Computed values

Compound & Space group & Case & Method & Remark & Result \\
\hline
Cu2HgIn2S5 & Cm & Hg vacancy (V(Hg)) & r2SCAN with HSE06 band edges & further charges may be stable & transition level above valence band (-1/-2) 0.70 eV; transition level below conduction band (-1/-2) 0.04 eV \\
Sc2(SO4)3 (scandium sulfate) & R-3c & (01-12) slab, terminated by O over SO2, from the bulk band edges & HSE06 hybrid DFT & - & electron affinity 3.05 eV \\
Ca2SbF & Cmce & (001) slab, terminated by Sb over Ca & r2SCAN+rVV10 & - & empty surface states below conduction bottom 0.53 eV; tensile surface stress averaged over directions 0.9 N/m \\
YIrO4 & P2_1/c & (10-1) slab, terminated by half a plane of O over half a plane of O and O & r2SCAN meta-GGA & - & tensile surface stress averaged over directions 0.9 N/m \\